According to MS-B86bl, a Ti3Ga(1 0 0) slab (Pmmn) (4.6 Å thick layer) has a DOS near EF (about ±0.2 eV) of 1.629 states/eV per atom. At the GGA-PBEsol level, the (010) surface of Ag2Cu3In (Cm) (4.6 Å film) shows a DOS near EF (about ±0.2 eV) of 0.335 states/eV per atom. At the HSE level, SrIr2SnSb (P4/nmm) shows a DOS near EF (about ±0.2 eV) of 0.437 states/eV per atom. According to r²SCAN, HfRhPtIn (I-4m2) has a DOS near EF (about ±0.2 eV) of 0.264 states/eV per atom and a mean Fermi speed of 3.491 10⁵ m/s.